Computed values

the aqueous cleavage of the Si-O bond of Si(OH)3-OSi(OH)F2 (a cluster model of SiO2) by HF (3 further explicit waters, etchant at 1 mol/L, associative path) was studied in LC-ωPBE-D3(BJ)/SMD//B3LYP-D4 (remark: this method missed its lab check), where its Gibbs energy barrier at 25 °C (largest rise from the reactants or any minimum reached first) equals 39.7 kJ/mol and its log10 of the Eyring rate per bond in s⁻¹ (25 °C, 1 mol/L of etchant) equals 5.8.
Within r2SCAN-D4/SMD//B3LYP-D4, aqueous Si-Si hydrolysis in SiGe modeled as the SiH(GeH3)(SiH3)-SiH3 cluster (in neat water with 3 additional explicit waters, direct route without adduct formation) (remark: this method missed its lab check) is found to have a Gibbs energy barrier at 25 °C (largest rise from the reactants or any minimum reached first) of 137.8 kJ/mol and a log10 of the Eyring rate per bond in s⁻¹ (25 °C, in pure water) of -11.4.
the aqueous oxidation of the Si-Si bond of Si(OH)3-SiH3 (a cluster model of silicon) by H2O2 (4 further explicit waters, etchant at 1 mol/L, an alternative to the lowest path found, multistep oxidation) was studied in LC-ωPBE-D3(BJ)/SMD//B3LYP-D4 (remark: this method missed its lab check), where its Gibbs energy barrier at 25 °C (largest rise from the reactants or any minimum reached first) equals 115.8 kJ/mol.
the aqueous oxidation of the Si-Si bond of SiH3-SiH3 (a cluster model of silicon) by H2O2 with HF (3 more explicit waters, c(etchant) = 1 mol/L, etchant preassembled, oxidation in one step) was studied in DLPNO-CCSD(T)/CBS//B3LYP-D4 plus ωB97M-V/SMD solvation (remark: this method missed its lab check), where its Gibbs energy barrier at 25 °C (largest rise from the reactants or any minimum reached first) equals 133.7 kJ/mol and its log10 of the Eyring rate per bond in s⁻¹ (25 °C, 1 mol/L of preassociated etchant) equals -10.6.
the Ga-O hydrolysis step in acidic wet etching of Ga2O3 (modeled by the Ga(OH)2(H2O)-OGa(OH)2(H2O) cluster) with aqueous H3O⁺ (explicit solvation by 3 extra waters, 1 molar etchant, hydrolytic mechanism) was studied in PBE0-D3(BJ)/SMD//B3LYP-D4 (remark: this method missed its lab check; the metal has fewer neighbors than in many solids, so may react far more easily than its film; the metal may hold too few waters; ωB97M-V's barriers on metals are below measured ones; forms with a further bridge, which can be much lower, were left out), where its Gibbs energy barrier at 25 °C (largest rise from the reactants or any minimum reached first) equals 29.9 kJ/mol and its log10 of the Eyring rate per bond in s⁻¹ (25 °C, 1 mol/L of etchant) equals 7.6.
Within ωB97M-V/SMD//B3LYP-D4, Ga-As bond oxidation in an aqueous medium with H2O2 as the oxidizing agent (GaAs represented by a Ga(OH)2(H2O)-AsH2 cluster) (multistep oxidation pathway, [etchant] = 1 M, without additional explicit water) (remark: this method missed its lab check; B3LYP-D4 and ωB97M-V disagree, so the saddle may be misplaced; probably too high, as this functional overestimates saddles with a long O-O bond; the metal has fewer neighbors than in many solids, so may react far more easily than its film; the metal may hold too few waters; ωB97M-V's barriers on metals are below measured ones) is found to have a Gibbs energy barrier at 25 °C (largest rise from the reactants or any minimum reached first) of 125.6 kJ/mol and a log10 of the Eyring rate per bond in s⁻¹ (25 °C, 1 mol/L of etchant) of -9.2.
Within ωB97M-V/SMD//B3LYP-D4, the breaking of the Ge-O bond in a cluster model of GeO2, Ge(OGeH3)(OH)2-OGeH3, on reaction with F⁻ in the aqueous phase (3 additional explicit H₂O, etchant at 1 mol L⁻¹, associative reaction path) (remark: this method missed its lab check) is found to have a Gibbs energy barrier at 25 °C (largest rise from the reactants or any minimum reached first) of 71.3 kJ/mol, a log10 of the Eyring rate per bond in s⁻¹ (25 °C, 1 mol/L of etchant) of 0.3 and a log10 of the second-order Eyring rate constant per bond in L mol⁻¹ s⁻¹ (25 °C, dilute limit) of 0.3.
the aqueous cleavage of the V-O bond of VO(OH)2-OVO(OH)2 (a cluster model of V2O5) by HF2⁻ (3 further explicit waters, etchant at 1 mol/L, a path on which the metal first binds the new group) was studied in ωB97M-V/C-PCM//B3LYP-D4 (remark: this method missed its lab check; the metal has fewer neighbors than in many solids, so may react far more easily than its film; the metal may hold too few waters; ωB97M-V's barriers on metals are below measured ones; forms with a further bridge, which can be much lower, were left out), where its Gibbs energy barrier at 25 °C (largest rise from the reactants or any minimum reached first) equals 52.1 kJ/mol and its log10 of the Eyring rate per bond in s⁻¹ (25 °C, 1 mol/L of etchant) equals 3.7.
the aqueous oxidation of the Si-Si bond of Si(SiH3)(OH)2-SiH3 (a cluster model of silicon) by H2O2 with H3O⁺ (stepwise oxidation mechanism, with 3 additional explicit waters, etchant as a preformed complex at 1 M) was studied in LC-ωPBE-D3(BJ)/SMD//B3LYP-D4 (remark: this method missed its lab check), where its Gibbs energy barrier at 25 °C (largest rise from the reactants or any minimum reached first) equals 106.6 kJ/mol and its log10 of the Eyring rate per bond in s⁻¹ (25 °C, 1 mol/L of preassociated etchant) equals -5.9.
Within r2SCAN-D4/SMD//B3LYP-D4, the aqueous cleavage of the Ti-N bond of Ti(NH2)3-NHTi(NH2)3 (a cluster model of a nitrogen-rich nitride of Ti) by H2O2 (keeping its O-O bond) (microsolvated by 3 additional H2O, etchant at 1 M, associative route (new group binds the metal first), not the lowest identified) (remark: this method missed its lab check; the metal has fewer neighbors than in many solids, so may react far more easily than its film; the metal may hold too few waters; ωB97M-V's barriers on metals are below measured ones; forms with a further bridge, which can be much lower, were left out) is found to have a Gibbs energy barrier at 25 °C (largest rise from the reactants or any minimum reached first) of 52.5 kJ/mol.
Within r2SCAN-D4/SMD//B3LYP-D4, the breaking of the Si-Ge bond in a cluster model of SiGe, SiH3-GeH3, on reaction with HF in the aqueous phase (3 additional explicit H₂O, etchant at 1 mol L⁻¹, alternative pathway (associative) rather than the lowest found) (remark: this method missed its lab check; rough, as a constrained structure stands in for a saddle; ωB97M-V's barriers for Ge and SiGe are far above those from measured etch rates) is found to have a Gibbs energy barrier at 25 °C (largest rise from the reactants or any minimum reached first) of 86.9 kJ/mol.
the aqueous cleavage of the Ti-N bond of Ti(OOH)(OH)2-NHTi(OH)3 (a cluster model of titanium nitride in peroxide) by HF (3 further explicit waters, etchant at 1 mol/L, a path on which the metal first binds the new group) was studied in ωB97M-V/SMD//B3LYP-D4 (remark: this method missed its lab check; the metal has fewer neighbors than in many solids, so may react far more easily than its film; the metal may hold too few waters; ωB97M-V's barriers on metals are below measured ones; forms with a further bridge, which can be much lower, were left out), where its Gibbs energy barrier at 25 °C (largest rise from the reactants or any minimum reached first) equals 33.2 kJ/mol and its log10 of the Eyring rate per bond in s⁻¹ (25 °C, 1 mol/L of etchant) equals 7.0.
Within LC-ωPBE-D3(BJ)/SMD//B3LYP-D4, the breaking of the Zr-O bond in a cluster model of ZrO2, ZrF3-OZr(OH)3, on reaction with HCl in the aqueous phase (3 extra explicit H2O, [preassociated etchant] = 1 M, via initial coordination of the entering group to the metal) (remark: this method missed its lab check; the metal has fewer neighbors than in many solids, so may react far more easily than its film; the metal may hold too few waters; ωB97M-V's barriers on metals are below measured ones; forms with a further bridge, which can be much lower, were left out) is found to have a Gibbs energy barrier at 25 °C (largest rise from the reactants or any minimum reached first, even off the path) of 57.7 kJ/mol and a log10 of the Eyring rate per bond in s⁻¹ (25 °C, 1 mol/L of preassociated etchant) of 2.7.
aqueous-phase H3PO4 attack cleaving the Sn–N linkage of the Sn(OH)3-NHSn(OH)3 cluster representing an oxidized tin nitride surface (1 M etchant, 3 more waters treated explicitly, bond from the metal to the incoming group forms first) was studied in PBE0-D3(BJ)/SMD//B3LYP-D4 (remark: this method missed its lab check; rough, as its top isn't a saddle; the metal has fewer neighbors than in many solids, so may react far more easily than its film; the metal may hold too few waters; ωB97M-V's barriers on metals are below measured ones; forms with a further bridge, which can be much lower, were left out), where its Gibbs energy barrier at 25 °C (largest rise from the reactants or any minimum reached first) equals 61.3 kJ/mol and its log10 of the Eyring rate per bond in s⁻¹ (25 °C, 1 mol/L of etchant) equals 2.1.
H3PO4-induced Si–N bond breaking in water at the SiH-NH vertex of a Si4(NH)6 cage that represents silicon nitride and carries H at its remaining vertices (direct reaction in 1 M etchant without forming an adduct, 3 extra explicit solvent waters) was studied in LC-ωPBE-D3(BJ)/SMD//B3LYP-D4 (remark: this method missed its lab check; ωB97M-V's Si-N barriers are far below those from measured etch rates), where its Gibbs energy barrier at 25 °C (largest rise from the reactants or any minimum reached first) equals 14.4 kJ/mol and its log10 of the Eyring rate per bond in s⁻¹ (25 °C, 1 mol/L of etchant) equals 10.3.
Within ωB97M-V/C-PCM//B3LYP-D4, the aqueous cleavage of the Si-N bond of SiF3-N(SiH3)2 (a cluster model of silicon nitride) by NH2OH (by its O) (3 additional explicit H₂O, etchant at 1 mol L⁻¹, alternative pathway (associative) rather than the lowest found) (remark: this method missed its lab check; ωB97M-V's Si-N barriers are far below those from measured etch rates) is found to have a Gibbs energy barrier at 25 °C (largest rise from the reactants or any minimum reached first) of 69.8 kJ/mol.
the aqueous cleavage of the Si-O bond of Si(OSi(OH)3)F2-OSi(OH)3 (a cluster model of SiO2) by H3PO4 (3 additional explicit H₂O, etchant at 1 mol L⁻¹, alternative pathway (associative) rather than the lowest found) was studied in LC-ωPBE-D3(BJ)/SMD//B3LYP-D4 (remark: this method missed its lab check), where its Gibbs energy barrier at 25 °C (largest rise from the reactants or any minimum reached first) equals 49.9 kJ/mol.
the aqueous cleavage of the Sn-O bond of Sn(CH3)(OH)2-OSn(OH)2CH3 (a cluster model of a tin-oxo resist) by HF2⁻ (1 M etchant, 3 more waters treated explicitly, bond from the metal to the incoming group forms first) was studied in ωB97M-V/SMD//B3LYP-D4 (remark: this method missed its lab check; the metal has fewer neighbors than in many solids, so may react far more easily than its film; the metal may hold too few waters; ωB97M-V's barriers on metals are below measured ones; forms with a further bridge, which can be much lower, were left out), where its Gibbs energy barrier at 25 °C (largest rise from the reactants or any minimum reached first) equals 30.9 kJ/mol and its log10 of the Eyring rate per bond in s⁻¹ (25 °C, 1 mol/L of etchant) equals 7.4.
aqueous-phase oxidation by Cl2 of the Si-H bond in silicon modeled as a SiH(SiH3)2-H cluster (one-step oxidation, [etchant] = 1 M, 3 extra explicit H2O) was studied in PBE0-D3(BJ)/SMD//B3LYP-D4 (remark: this method missed its lab check), where its Gibbs energy barrier at 25 °C (largest rise from the reactants or any minimum reached first) equals 44.3 kJ/mol and its log10 of the Eyring rate per bond in s⁻¹ (25 °C, 1 mol/L of etchant) equals 5.0.
the Si-N hydrolysis step in acidic wet etching of SiCN (modeled by the Si(CH2SiH3)(OH)2-NHSiH3 cluster) with aqueous H3O⁺ (3 additional explicit H₂O, etchant at 1 mol L⁻¹, alternative pathway (associative) rather than the lowest found) was studied in r2SCAN-D4/SMD//B3LYP-D4 (remark: this method missed its lab check; ωB97M-V's Si-N barriers are far below those from measured etch rates), where its Gibbs energy barrier at 25 °C (largest rise from the reactants or any minimum reached first) equals 41.4 kJ/mol.
Within PBE0-D3(BJ)/SMD//B3LYP-D4, the aqueous cleavage of the Si-N bond of SiH2(NH2)-NHSiH3 (a cluster model of hydrogen-rich nitride or polysilazane) by acid hydrolysis with H3O⁺ (3 further explicit waters, etchant at 1 mol/L, associative path) (remark: this method missed its lab check; probably overstates the barrier, as another protonated group would leave first; rough, as its top isn't a saddle; ωB97M-V's Si-N barriers are far below those from measured etch rates) is found to have a Gibbs energy barrier at 25 °C (largest rise from the reactants or any minimum reached first) of 24.5 kJ/mol and a log10 of the Eyring rate per bond in s⁻¹ (25 °C, 1 mol/L of etchant) of 8.5.
the wet-etch step in which aqueous HF2⁻ cleaves the SiC or SiCO model cluster Si(OH)3-CH2SiH3 at the Si-C bond (3 further explicit waters, etchant at 1 mol/L, an alternative to the lowest path found, dissociative path) was studied in PBE0-D3(BJ)/SMD//B3LYP-D4 (remark: this method missed its lab check), where its Gibbs energy barrier at 25 °C (largest rise from the reactants or any minimum reached first) equals 167.2 kJ/mol.
Si–N bond cleavage by aqueous OH⁻ in the silicon nitride cluster model Si(NH2)2F-NHSiH3 (2 additional explicit H₂O, etchant at 1 mol L⁻¹, associative reaction path) was studied in LC-ωPBE-D3(BJ)/SMD//B3LYP-D4 (remark: this method missed its lab check; ωB97M-V's Si-N barriers are far below those from measured etch rates), where its Gibbs energy barrier at 25 °C (largest rise from the reactants or any minimum reached first) equals 57.3 kJ/mol and its log10 of the Eyring rate per bond in s⁻¹ (25 °C, 1 mol/L of etchant) equals 2.8.
the aqueous cleavage of the Hf-O bond of Hf(OH)3-OTi(OH)3 (a cluster model of doped or mixed HfO2) by H2O2 (keeping its O-O bond) (3 further explicit waters, etchant at 1 mol/L, an alternative to the lowest path found, a path on which the metal first binds the new group) was studied in PBE0-D3(BJ)/SMD//B3LYP-D4 (remark: this method missed its lab check; the metal has fewer neighbors than in many solids, so may react far more easily than its film; the metal may hold too few waters; ωB97M-V's barriers on metals are below measured ones; forms with a further bridge, which can be much lower, were left out), where its Gibbs energy barrier at 25 °C (largest rise from the reactants or any minimum reached first) equals 70.0 kJ/mol.